DFT results

IrGeP (100) surface (space group Pmn2_1), 10.1 Å film; HISS; surface energy σ 2.06 J/m^2